| compound | space group | theory | remark | mean Fermi velocity [10⁵ m/s] |
|---|---|---|---|---|
| PdTiGe | P$\bar{6}$m2 | PBEsol | doubtful | 2.966 |
| FeMoV$_2$ | Fm$\bar{3}$m | OFR2 | doubtful | 2.545 |